cubic Bi5Se8 [#216]; PBEsol; computed band gap Eg: 0.00 eV
monoclinic C2Co3O10Se2 [#12], neutral missing Co atom (v_Co) (site 2 of 2), 34-atom cell; AM05 (remark: doubtful: the moment doesn't fit the electron count, so bands are partly filled on this k-mesh); M_tot per cell: 14.52 Bohr magnetons; maximum spin magnetic moment on a single atom: 2.566 Bohr magnetons
tetragonal BiCaIn2 [#123]; r2SCAN; unit-cell edge length a: 4.666 Å; c lattice constant: 5.136 Å
rhombohedral CGe5Pb2Si4 [#146]; r2SCAN; DOS near EF (about ±0.4 eV): 0.273 states/eV per atom
Rb3IrO4 [I4/mmm]; TM (remark: doubtful: it includes the strain energy of another functional's geometry); formation energy from the elements: -1.26 eV atom⁻¹
monoclinic AlAu2Ca2 [#15]; PBEsol (remark: without LO-TO splitting); highest-frequency Γ mode without LO–TO splitting: 295 cm^-1
monoclinic C2GeSi11 [#8], neutral missing C atom (v_C) (site 1 of 2), 28-atom cell, from the pure elements; r2SCAN (remark: doubtful: a label or description may not fit the structure that was computed); energy of formation: 1.07 eV
rhombohedral F6GeHg [#148], neutral Ge on the Hg site (Ge_Hg), 32-atom cell, from the pure elements; HSE06 (remark: doubtful: it includes the strain energy of another functional's geometry); energy of formation: -1.28 eV
monoclinic Ca2O12Se2SiTi [#5]; MS1; computed band gap Eg: 3.06 eV
tetragonal InPt6W [#123], neutral In on the Pt site (In_Pt) (next to 4 In and 8 Pt), 32-atom cell; r2SCAN; DOS near EF (about ±0.4 eV): 0.639 states/eV per atom
orthorhombic Ni8Si2Zn [#71]; LDA (remark: doubtful: it includes the strain energy of another functional's geometry); formation energy from the elements: -0.37 eV atom⁻¹
tetragonal Co3Si [#139], (100) surface plane, 7.1 Å film; optB86b-vdW; DOS near EF (about ±0.2 eV): 1.408 states/eV per atom; spin polarisation near the Fermi level: -58.48 %; maximum spin magnetic moment on a single atom: 1.703 Bohr magnetons